Simulation summary

With PBEsol, we obtain for KZnBi [P4/nmm] (remark: without LO-TO splitting) a highest optical phonon frequency at Γ of 153 cm⁻¹.
Calculations on tetragonal Co3 Fe2 Mn5 [P4/mmm] (+2% (100) biaxial strain, out-of-plane dimension fixed) with PBEsol (remark: doubtful: the average over energy may be far from the value at the Fermi level itself, and can even change the other way) yield a near-Fermi-level density of states (DOS, window half-width ≈ 0.2 eV) of 0.973 states/eV per atom.
Calculations on Pd4Cu3Ge [I4/mmm] with MACE-MPA-0 (machine-learned potential) yield an E_form of -0.27 eV/atom.
When unstrained CdS (P63mc) is measured, the band gap is 2.4 eV (bulk). With HSE06, we obtain for CdS [I-4m2] (on the lattice of MnS) a calculated band gap of 2.41 eV.